1. amorphous InGaZnO$_{4}$ with a low mass density of 5.53 g cm⁻³, O atom (neighbours Ga at 1.94 Å (which has 4 O), Ga at 1.98 Å (4 O), Zn at 2.03 Å (4 O), In at 2.32 Å (4 O); 3.52 Å from the defect) at an O vacancy holding one H (charge 0; as H on metal; the missing O was bonded to 1 In and 2 Ga; nearest metals Ga at 1.7 Å, In at 2.3 Å, Ga at 2.5 Å, Ga at 3.5 Å and Zn at 3.6 Å): LAK on r2SCAN geometries (remark: a learned potential made the glass; it may ionize in a larger cell; this form is never the stable one in HSE06) net s spin on the atom (in its PAW sphere) 0.011 electrons, net p spin on the atom (in its PAW sphere) 0.060 electrons
2. glassy Ga$_{2}$O$_{3}$, Ga atom (neighbours O at 1.82, 1.83, 1.89 and 1.93 Å; nearest metal Ga at 3.08 Å; 2.25 Å from the defect) at interstitial H (charge 0; as H on metal; nearest metals Ga at 1.8 Å, Ga at 2.2 Å, Ga at 2.6 Å, Ga at 2.8 Å and Ga at 3.4 Å): HSE06 on r2SCAN geometries (remark: a learned potential made the glass; this form is never the stable one in HSE06) net s spin on the atom (in its PAW sphere) -0.005 electrons, net p spin on the atom (in its PAW sphere) -0.008 electrons, net d spin on the atom (in its PAW sphere) 0.001 electrons
3. amorphous Ga-Zn-O with Ga:Zn = 5:1, O atom (neighbours Ga at 1.86 Å (which has 3 O), Ga at 1.87 Å (4 O), Zn at 2.05 Å (4 O); 2.74 Å from the defect) at an O vacancy (charge +1; the missing O was bonded to 3 Ga; nearest metals Ga at 1.5 Å, Ga at 1.9 Å, Ga at 2.2 Å, Ga at 3.2 Å and Ga at 3.6 Å): LAK on r2SCAN geometries (remark: a learned potential made the glass; this form is never the stable one in HSE06) net s spin on the atom (in its PAW sphere) 0.008 electrons, net p spin on the atom (in its PAW sphere) 0.084 electrons
4. amorphous indium gallium zinc oxide with an atomic ratio of In:Ga:Zn = 1:3:2, O atom (neighbours Ga at 1.82 Å (which has 3 O), Ga at 1.86 Å (4 O), Zn at 1.90 Å (4 O); 3.04 Å from the defect) at an O vacancy (charge +1; the missing O was bonded to 2 Ga and 1 Zn; nearest metals Ga at 1.9 Å, Ga at 1.9 Å, Zn at 2.8 Å, Ga at 3.2 Å and Ga at 3.3 Å): LAK on r2SCAN geometries (remark: a learned potential made the glass; this form is never the stable one in HSE06) net s spin on the atom (in its PAW sphere) 0.004 electrons, net p spin on the atom (in its PAW sphere) 0.062 electrons
5. amorphous Ga-Zn-O with Ga:Zn = 2:1, H atom (neighbours Zn at 1.71 Å (which has 3 O), Ga at 1.84 Å (3 O); nearest O at 2.47 and 2.51 Å) at an O vacancy holding one H (charge 0; as H on metal; the missing O was bonded to 2 Ga and 2 Zn; nearest metals Ga at 1.9 Å, Zn at 2.1 Å, Ga at 2.1 Å, Zn at 3.2 Å and Ga at 3.2 Å): LAK on r2SCAN geometries (remark: a learned potential made the glass; this form is never the stable one in HSE06) net s spin on the atom (in its PAW sphere) 0.021 electrons
6. amorphous indium gallium zinc oxide with an atomic ratio of In:Ga:Zn = 1:3:6, Zn atom (neighbours O at 1.89 and 1.90 Å; nearest metal Zn at 2.63 Å; 1.75 Å from the defect) with the most spin in its sphere at an O vacancy holding one H (charge 0; as H on metal; the missing O was bonded to 1 Ga and 3 Zn; nearest metals Zn at 1.6 Å, Zn at 1.7 Å, Zn at 1.8 Å, Zn at 3.5 Å and Zn at 3.5 Å): DFT (r2SCAN) (remark: a learned potential made the glass; this form is never the stable one in HSE06) net s spin on the atom (in its PAW sphere) 0.099 electrons, net p spin on the atom (in its PAW sphere) 0.071 electrons, net d spin on the atom (in its PAW sphere) 0.004 electrons
7. amorphous indium gallium zinc oxide with an atomic ratio of In:Ga:Zn = 1:1:2, O atom (neighbours Zn at 1.96 Å (which has 4 O), Zn at 1.97 Å (4 O), Zn at 2.00 Å (5 O), Zn at 2.03 Å (5 O); 2.54 Å from the defect) at interstitial H (charge 0; as H on metal; nearest metals Zn at 1.8 Å, Zn at 2.4 Å, Zn at 2.4 Å, Zn at 2.7 Å and Zn at 3.1 Å): LAK on r2SCAN geometries (remark: a learned potential made the glass; this form is never the stable one in HSE06) net s spin on the atom (in its PAW sphere) 0.004 electrons, net p spin on the atom (in its PAW sphere) 0.074 electrons